Calculated properties

Formula; Symmetry; Functional; Result
monoclinic La(SeO₃)F; P2₁/m; r2SCAN meta-GGA; "a-axis hole effective mass 1.1 m0; hole effective mass perpendicular to the ab plane 3.8 m0; hole effective mass along b 8.6 m0"
NiAsF; P21; r2SCAN meta-GGA; "hole effective mass at 4° from the normal to the bc plane 0.60 m0; hole effective mass along b 0.91 m0; hole eff. mass (4° from c) 2.7 m0"